DFT results

At the DFT (PBEsol) level, a Sn-on-Sc substitution in TlScS2 [P6_3/mmc] (+1% (0001) epitaxial strain, dopant fraction 1/8) shows an energy of substitution of 4.18 eV.

At the DFT (PBEsol) level, ThRhGa [P31m] shows a DOS near EF (about ±0.4 eV) of 0.642 states/eV per atom.

At the DFT (PBE) level, CoNi3Si8 [Pmmm] shows a DOS near EF (about ±0.4 eV) of 0.210 states/eV per atom.

According to DFT (PBEsol), SiTiN2(11-20) [R-3m] (6.9 Å thin film) has a calculated electronic band gap of 0.00 eV.

At the DFT (r2SCAN) level, the (001) surface of B20 CoGe [P213] (6.9 Å film) shows a largest on-site spin moment of 1.192 Bohr magnetons.

According to DFT (PBE), CuAu-ordered GaAs0.5P0.5 [P-4m2] has a cell volume per atom of 22.2 Å³ per atom.

At the DFT (PBE) level, the (100) surface of TiSi [Cmmm] (7.3 Å film) shows an average nearest-neighbor distance of 2.629 Å, a height difference between the highest and lowest nuclei in the film of 5.505 Å and a shortest interatomic distance of 2.595 Å.

According to DFT (PBEsol), ordered Sn0.5Si0.5O2 [I-4] has a cell volume per atom of 17.9 Å³ per atom.